First-principles data

| Crystal | Symmetry | Case | Theory | Remark | Result |
|---|---|---|---|---|---|
| hexagonal ZrRe₂ | #194 | - | PET-MAD-S 1.6 (machine-learned potential) | - | heat of formation -0.41 eV/atom |
| Al2TaNbO8 | Pnc2 | - | HSE06 | - | calculated largest energy gap near the Fermi level 4.518 eV; calculated occupied-unoccupied gap 4.518 eV |
| orthorhombic SnSi | #51 | - | PBE+D3(BJ) | - | density of electronic states g(E) within roughly 0.2 eV on either side of the Fermi level 0.134 states/eV per atom |
| Ga4Al2As5N | Pm | neutral As vacancy (site 2 of 5), 24-atom cell, from the pure elements | PBEsol | - | E_form 2.66 eV |
| rhombohedral In₂GaAlS₆ | #146 | neutral H interstitial defect (Hᵢ), 30-atom cell, from the pure elements | PBEsol | - | E_form 0.94 eV |
| BaSnZr2O6 | Pmm2 | Au substituting for Sn, 1 in 4 | PBEsol | - | total magnetic moment per cell 1 Bohr magnetons; maximum site-projected spin moment 0.183 Bohr magnetons |
| Heusler MnNi2Sn | Fm-3m | - | r2SCAN | - | density of electronic states g(E) within roughly 0.2 eV on either side of the Fermi level 0.508 states/eV per atom; ⟨vF⟩ 5.749 10⁵ m/s; degree of spin polarisation around EF -24.15 %; maximum site-projected spin moment 3.790 Bohr magnetons |
| trigonal Ge₂Si | #156 | neutral Si-site vacancy (VSi) (site 4 of 4), 36-atom cell | LDA | doubtful | total magnetic moment per cell 0.243 Bohr magnetons; maximum site-projected spin moment 0.045 Bohr magnetons |
| ε-Hf₃N₂ | - | Zr at the Hf position (ZrHf) (3-fold site), 1 in 21 | PBE | - | density of electronic states g(E) within roughly 0.4 eV on either side of the Fermi level 0.372 states/eV per atom |
| melilite-type La₂Si₃N₄O₃(100) surface | - | 7.8 Å film | MACE-MPA-0 (machine-learned potential) | - | surface formation energy 1.96 J/m² |
| monoclinic ScAlN₂ | #8 | - | PBE | - | cell volume per atom 12.3 Å^3/atom |
| MgO | - | (110)-oriented film, about 12 Å thick, with Zn for the outermost Mg | TPSS | - | ionization potential 5.67 eV |